formula	symmetry	functional	bulk modulus B_0 [GPa]
TiAlSi	P-62m, no. 189	PET-OMAD-S (machine-learned potential)	130
V₂GaC	R-3m, no. 166	PET-OMat-S (machine-learned potential)	146
Ba2CoIr3As4	C222	PET-OMat-S (machine-learned potential)	75
Fe₃CoNi₂Ge₂	Fmmm, no. 69	PET-OMat-S (machine-learned potential)	147
InGaAl₂SbAs₃	Cm, no. 8	PET-OMAD-S (machine-learned potential)	57
Na₂CdI₄	I-42m, no. 121	PET-OMat-S (machine-learned potential)	4
V₂Ir₃Ga	P4/mmm, no. 123	HSE06 hybrid DFT	287
HfTiAg	P4/nmm, no. 129	GGA-PBEsol	126
NbB₄	P6₃/mmc, no. 194	HSE06 hybrid DFT	263
Zr₂AuGa	Cmmm, no. 65	PET-OMat-S (machine-learned potential)	114
Sn₄Se₅	I4/m, no. 87	r2SCAN meta-GGA	44
MgIn3Ga2O8	Imm2	MACE-MPA-0 (machine-learned potential)	130
RbBa₂TaO₅	Immm, no. 71	GGA-PBEsol	91
B₄AsP₃	P-43m, no. 215	PET-OMAD-S (machine-learned potential)	152
PtCuAl₂	Cmme, no. 67	GGA-PBEsol	167
SbB₃P₂As₂	P3m1, no. 156	HSE06 hybrid DFT	84
Be₄IrIn	F-43m, no. 216	SevenNet-0+D3(BJ) (machine-learned potential)	229
TiCoRhCu	F-43m, no. 216	MACE-MPA-0 (machine-learned potential)	188
WCuNi₂	I-4m2, no. 119	GGA-PBEsol	254
W₃NbC₄	P-6m2, no. 187	GGA-PBEsol	374
B2 ScRu	-	PET-OMAD-S (machine-learned potential)	141
La2Al3Si	Pmm2	HISS	76
Rb3AuI2	I4/mmm	DFT-LDA	15
ZrCrAu₈	P4/m, no. 83	PET-OMat-S (machine-learned potential)	116